Formula, Space group, System, Theory, Remark, Result, measured
AlInO3, R3c, -, DFT-PBEsol, -, cell length a 5.144 angstrom; length of lattice vector c 13.33 angstrom; density 6.189 g cm⁻³; average distance from each atom to its closest neighbor 1.933 angstrom; mean interatomic distance between aluminum and its 6 nearest neighbouring atoms 1.939 angstrom, -
zinc telluride, -, "film with its surfaces parallel to the (10-10) planes, about 7 Å thick", DFT-PBEsol, -, calculated direct band gap 1.771 eV, -
CsRbBrI, I4/mmm, -, PET-OMat-S (machine-learned potential), -, volume 44 Å^3/atom, -
ScAlN2, P3m1, "(11-20)-oriented surface, 10.0 Å film", DFT-PBE, -, valence band maximum below the vacuum level 4.3 eV, -
GeSiS4, I-4, "gallium substitutional on germanium (Ga_Ge), 1 in 5", PBE+D3, "doubtful: the moment doesn't fit the electron count, so bands are partly filled on this k-mesh", calculated largest gap near E_F 2.242 eV; calculated E_LUMO − E_HOMO 0.000 eV, -
LiSi2N3, Cmc21, "(110) surface, 13.8 Å film", WC, doubtful: it includes the strain energy of another functional's geometry, surface formation energy 1.8 J m⁻², -
IrPdGe, P4/nmm, "indium substitutional on palladium (In_Pd), 1 in 8", DFT-PBE, -, cell length a 3.979 angstrom; length of lattice vector c 6.211 angstrom; average distance from the dopant site to its nearest neighbor 2.555 angstrom; ΔV_atom/V_atom 2.308 %, -
CoFe, R-3m, "(11-20)-oriented surface, 5.1 Å film", DFT-PBE, -, average distance from each atom to its closest neighbor 2.419 angstrom; extent of the slab's atomic coordinates along the surface normal 3.765 angstrom; smallest interatomic separation 2.399 angstrom, -
rocksalt indium mononitride, Fm-3m, "neutral indium vacancy (V_In), 32-atom cell, In-rich", DFT-PBE, -, energy of formation 3.5 eV, -
TiNbRu2, P4/mmm, "(110)-oriented surface, 6.5 Å film", MACE-MPA-0 (machine-learned potential), -, surface formation energy 2.2 J m⁻², -
IrPdSi2, Pmn21, "(100)-oriented surface, 8.7 Å film", RPBE, -, average DOS within approximately ±0.2 eV of the Fermi level 0.415 states/eV per atom, -
ferroelectric LiTaO3, R3c, "neutral O vacancy, 40-atom cell", MS2, -, calculated largest gap near E_F 3.026 eV; calculated E_LUMO − E_HOMO 0.599 eV, undoped LiTaO3 (R3c): band gap 4.8 eV